| crystal | case | method | remark | removal energy (at the easiest site found, with any ligands taken from the surface) [eV] |
|---|---|---|---|---|
| initially clean Si(100)-p(2×2) with buckled dimers after adsorption of 1.7 HBr molecules per nm² | removal of one surface atom as SiBr(g), lateral cell area of 1.18 nm² | HSE06//r2SCAN+rVV10 | not checked against measurements; an upper bound | 6.04 |